* gaseous AlO2, name: aluminium dioxide: binary-encounter-Bethe (BEB) theory on Hartree-Fock orbitals with an ωB97M-V threshold (remark: not checked against measurements) 12 eV total electron ionisation (EI) cross-section 0.144 Å², 15 eV total electron ionisation (EI) cross-section 0.739 Å², 20 eV total electron ionisation (EI) cross-section 1.86 Å², 30 eV total electron ionisation (EI) cross-section 3.52 Å², 50 eV total electron ionisation (EI) cross-section 5.00 Å², 70 eV total electron ionisation (EI) cross-section 5.45 Å²
* clean (111) surface of copper, band of the symmetric Cu-N stretch of NH bonded to C and two Cu (one mode per cell) at the reacting site after the step aniline → NHPh* + H* (aniline dissociates at a bond to H), A_cell = 0.9 nm²: r2SCAN+rVV10 (remark: the product may have lower forms) average interatomic distance in the bonds that stretch 2.050 Å, longitudinal Cartesian force constant between the bonded atoms 3.4 eV/Å², relative weight of the specified vibration in the band 50 %
* hexagonal CSi in P63mc, No. 186, Si on C's site at the triple Shockley stacking fault (5,3) on (0001), 4H structure, Zhdanov indices listed towards the silicon face, 0 charge state, its cubic site in the unfaulted crystal taken as zero: HSE06 on r2SCAN geometries (VASP) (remark: not checked against measurements) segregation energy in a cubic-stacked layer 0.9 Å from the fault centre towards the cation face 0.006 eV, E_site (cubic stacking, 1.6 Å from the fault midplane toward the anion face) 0.030 eV
* reaction Ru(EtCp)2* + H* → Ru(EtCp)* + EtCpH* on Ru(0001), EtCpH: 1-ethylcyclopentadiene: r2SCAN+rVV10//rev-vdW-DF2 (remark: this method puts whole depositions too far uphill) energy change of the surface reaction, each species adsorbed on its own -1.63 eV
* bare CoSi2(111), ending in a Si-Co-Si trilayer, S atom (bonded to O and 2 Cl, and to Co of the surface) of intact adsorbed SOCl2, coverage 0.91 per nm²: PBEsol ΔSCF on r2SCAN+rVV10 geometries (remark: its lab check passed, but had no case like this; at best metastable, as a reacted form is lower) S 2p3/2 core-electron binding energy (CEBE) from E_F on a scale anchored to one measured line 165.42 eV
* monoclinic indium gallium zinc oxide (InGaZnO4) in P2/m, No. 10, Sn_In–Zn_Ga pair, Ga and Zn ordered in rows, charge +1, spin 1/2, on the In site with 6 O at a mean 2.19 Å, about Cs symmetry, nucleus: Sn with 6 O at 2.07 to 2.11 Å, part of the defect, 5.81 Å from the atom with the most spin: r2SCAN on HSE06 geometries (remark: the isotropic part lacks core polarization) isotropic ¹¹⁹Sn hyperfine coupling constant A_iso 17.2 MHz, axial hyperfine parameter b(¹¹⁹Sn) in A∥ = a + 2b -0.20 MHz
* the gas-phase addition MoO2Br2 + Si2H6 → MoO(SiH3O)(SiH3)Br2: transition-state theory with Eckart tunneling on r2SCAN-D4//ωB97X-D3(BJ) (remark: not checked against measurements; may be far slower at low pressure) base-10 logarithm of the limiting high-pressure rate constant k_∞ in cm³ molecule⁻¹ s⁻¹ at 100 °C -34.9, base-10 logarithm of the limiting high-pressure rate constant k_∞ in cm³ molecule⁻¹ s⁻¹ at 200 °C -30.7, base-10 logarithm of the limiting high-pressure rate constant k_∞ in cm³ molecule⁻¹ s⁻¹ at 300 °C -28.0, base-10 logarithm of the limiting high-pressure rate constant k_∞ in cm³ molecule⁻¹ s⁻¹ at 400 °C -26.0
* β-Si3N4(0001) with 6.0 OH and 6.0 NH per nm², Mo(C6H6)2 adsorbed, 1.50 nm² cell, gas at 10 Pa: transition-state theory on r2SCAN+rVV10 (remark: not checked against measurements; a structure isn't fully relaxed; the slab has a lower form) log10 of the equilibrium site occupancy (fraction of sites) by the intact molecule at 250 °C, neglecting reactions -6.9
* reaction Ir(acac)(CO)2* → Ir(CH3C(O)CC(CH3)O)(CO)2* + H* on Ir(111) precovered with 5.6 CO per nm², 1.61 nm² cell, acac: acetylacetonate: harmonic transition-state theory on RPBE//rev-vdW-DF2 log10 of the reverse reaction rate per site in s⁻¹ at unit coverages and 300 °C -2.8, log₁₀ of the reaction probability per gas-surface collision at 300 °C, without blocking by the layer -28.3
* gaseous YEtCl2, name: dichloro(ethyl)yttrium: ωB97M-V//ωB97X-D3(BJ) (remark: not checked against measurements) vertical ionization potential 9.02 eV, IE_ad 8.08 eV, vertical electron affinity 0.60 eV, adiabatic electron affinity including structural rearrangement of the anion 0.94 eV, vertical detachment energy (VDE) of the structurally rearranged anion 1.27 eV
* the C11b WSi2(110) / about 10 Å of melt-quenched TaN / C11b WSi2(110) junction, the lowest in energy of 3 small samples, listed from the bottom up, close-packed rows parallel: r2SCAN + Landauer transport (remark: this method missed its lab check on sharp joins of pure metals; a learned potential made the glass; sensitive to the cell, as the crystal has few channels) Sharvin-corrected specific resistance 18.3 fΩ m², ⟨R⟩, average electron reflection probability 70.7 %, Landauer G/A 0.03865 ×10¹⁵ S/m²
* gas-phase reaction Mo(NMe2)6 + NH3 → Mo(NH2)(NMe2)5 + HNMe2: ωB97M-V//PBE0-D3(BJ) (remark: not checked against measurements; the barrier from the reactants' complex may be much higher) single-step enthalpy barrier at 298 K from separated reactants 253.5 kJ/mol, Gibbs free energy of activation at 298 K and 1 bar (one step, relative to separated reactants) 305 kJ/mol, Gibbs free energy of activation at 500 K and 1 bar (one step, relative to separated reactants) 338 kJ/mol, Gibbs free energy of activation at 700 K and 1 bar (one step, relative to separated reactants) 371 kJ/mol
* an isolated pair of neutral Cl atoms, lowest electronic state found, relative to the separate atoms: scalar-relativistic Hartree-Fock (remark: not checked against measurements) interaction energy at a separation of 1.6 Å 2.343 eV, interaction energy at a separation of 1.8 Å -0.328 eV, interaction energy at a separation of 2 Å -0.808 eV
* the aqueous cleavage of the Si-N bond of Si(OH)3-NH2 (a cluster model of silicon nitride) by water (helped by H3PO4), 3 further explicit waters, etchant at 1 mol/L, associative path: ωB97M-V/SMD//B3LYP-D4 (remark: this method missed its lab check) electronic energy ΔE of the prereaction complex referenced to the free reactants -82.2 kJ/mol, ΔE‡_el (separated reactants → TS1, Si-O bond formation) -56.5 kJ/mol, first-intermediate (adduct) electronic energy relative to the free reactants -86.4 kJ/mol, electronic energy of the second saddle point (H transfer) relative to the separated-reactant asymptote -80.9 kJ/mol, electronic energy of the second intermediate (adduct) relative to the isolated reactants -86.1 kJ/mol, electronic energy of TS3 (Si-N bond cleavage) relative to the separated reactants -62.9 kJ/mol
* polar orthorhombic (Pca21) HfO2 with Ce on 6.25% of the cation sites, (111) film at +3% biaxial strain, one quasi-random Hf30Ce2O64 cell, uniform polarization reversal with the polar and spacer layers swapping roles: DFT-r2SCAN (remark: not checked against measurements) polarization switching barrier 19.2 meV per formula unit, end-point energy difference of the switching path (final minus initial) at fixed dopant arrangement 0.0 meV per formula unit, spontaneous polarisation along c, taken as half the switched charge 38.9 μC cm⁻²
* gaseous H11Si6 (SMILES [SiH]1[SiH2][SiH2][SiH2][SiH2][SiH2]1): ωB97M-V//ωB97X-D3(BJ) (remark: not checked against measurements) EA_ad 2.48 eV
* clean, distorted cubic TaN(100) surface, O atom (in CHO2; bonded to C, and to Ta of the surface; one of 2 alike) of reacted HCOOH (split into CHO2 (on Ta) and H (on N)), θ = 0.65 nm⁻²: r2SCAN+rVV10 (remark: the thin slab distorts; the surface is metastable, as it has a lower form; other products may be lower) r(O-C) 1.26 Å, interatomic distance of the O-Ta bond (adsorbate to substrate) 2.15 Å, height z (z = 0 at the top heavy atom of the adsorbate-free surface) 1.5 Å
* Al-terminated Al3Ti(110) slab with adsorbed cyclo[CCHCHCHCH]: optB88-vdW//rev-vdW-DF2 (remark: the same calculation in rev-vdW-DF2 missed its lab check) formation energy referenced to gas-phase CH4 and H2 5.73 eV
* Si(001)-(2×1) with no spectator adsorbates around the reaction site, reaction GeH2* → Ge* + H2(g) (elimination from an adsorbed fragment; the group's H leaves with one of its own H atoms) bridging neighbouring atoms of two dimers in one row (Si and Si), lateral cell area of 2.36 nm²: r2SCAN+rVV10 (remark: not checked against measurements; a state with two lone dangling bonds may have a lower, spin-polarized form; includes a rearrangement after desorption) energy needed to release the adsorbed product into the gas phase -0.64 eV
* monoclinic HfO2, Ti_Hf, charge 0, atom: O with 3 Hf at 2.12 to 2.20 Å and 1 Ti at 2.31 Å, 2.3 Å from the defect: r2SCAN ΔSCF (remark: such values missed their lab check) O 1s binding energy shift with respect to the corresponding site in the pristine bulk -0.27 eV, O 1s XPS chemical shift vs. the mean of all oxygen sites in the defect-free crystal -0.03 eV, initial-state contribution to the O 1s core-level shift relative to the same site in the perfect crystal -0.18 eV, final-state relaxation contribution to the O 1s BE shift from the perfect-lattice value at the same site -0.09 eV
* tetragonal Cu-Al compound CuAl2 in I4/mcm, No. 140, Al_Cu: r2SCAN + defect scattering theory (remark: not checked against measurements) Δρ_0,avg/c in the dilute limit 1.45 μΩ cm per at.%, a-axis residual resistivity per atomic percent in the dilute limit 1.53 μΩ cm per at.%, c-axis residual resistivity per atomic percent in the dilute limit 1.29 μΩ cm per at.%
* elementary step AlH2I* + * → AlH2* + I* on Mo(110): harmonic transition-state theory on rev-vdW-DF2 (remark: this method missed its lab check on barriers; a bond is so stretched that an adsorbate may be little more than its pieces) base-10 logarithm of the forward reaction rate constant in s⁻¹ at 200 °C 11.8, base-10 logarithm of the forward reaction rate constant in s⁻¹ at 300 °C 11.9, base-10 logarithm of the forward reaction rate constant in s⁻¹ at 400 °C 11.9
* polar orthorhombic (Pca21) ZrO2 with Mg on 3.12% of the cation sites and compensating vacancies on 1.56% of the O sites, (111) film at -3% biaxial strain, one quasi-random Zr31MgO63 cell, lowest unconstrained path found for polarization reversal in 32 formula units: DFT-PBEsol (remark: not checked against measurements; the path passes a structure below both polar states) polarization switching barrier 19.1 meV per formula unit
* amorphous In-Ga-Zn oxide (In:Ga:Zn = 5:1:6), H atom (nearest O at 0.972 and 2.65 Å; its O has Zn at 2.05 Å (which has 4 O), In at 2.30 Å (5 O), In at 2.33 Å (5 O)) at an O vacancy holding two H (charge +1; as one H on metal and a hydroxyl; the missing O was bonded to 2 In and 1 Ga; nearest metals Ga at 1.9 Å, In at 2.4 Å, In at 2.5 Å, Zn at 3.2 Å and Zn at 3.7 Å): DFT-r2SCAN (remark: a learned potential made the glass; this form is never the stable one in HSE06) spin-up minus spin-down s-electron count in the atomic PAW sphere -0.003 electrons